Computed values

compound & case & method & remark & energy change per molecule on reaction of the gas with the uncoated surface (negative if energy is released) [eV] & work function of the unfunctionalized surface [eV] \\
\hline
clean Ru(0001) & ordered monolayer of the alcohol C18H38O (R-OH → RO* + ½ H2, R = octadecyl), molecules packed at 5.29 per nm², 1 to a cell & r2SCAN+rVV10 on rev-vdW-DF2 geometries & not checked against measurements & -2.17 & 5.16 \\